First-principles data

compound, system, method, remark, defect level (0/-1) above EV of a-Al₂O₃ [eV]
near-interfacial H_i defect in an a-Al₂O₃/a-SiO₂ stack, "z = 3.5 Å into a-SiO₂ (z = 0 at interface 2), nearest bonded atoms 1 O at q = +1 and 2 Al at q = -1", HISS, one site in one model; a metastable level in HSE06; its depth differs with its charge; the same calculation in HSE06 missed its lab check, 3.00